[RPBE + Boltzmann transport] alpha-WB (remark: the same calculation in r2SCAN missed its lab check): phonon-limited electrical resistivity along a at 673 K = 38.7 micro-ohm cm, ρph along the c axis at 673 K = 54.6 micro-ohm cm, phonon-limited electrical resistivity at 673 K, averaged over directions = 42.9 micro-ohm cm
[r²SCAN + Boltzmann transport] LiRh3 (Imm2) (remark: this method missed its lab check): phonon-limited electrical resistivity along a at 673 K = 17.5 micro-ohm cm, ρph along the b axis at 673 K = 44.4 micro-ohm cm, ρph along the c axis at 673 K = 28.0 micro-ohm cm, phonon-limited electrical resistivity at 673 K, averaged over directions = 26.0 micro-ohm cm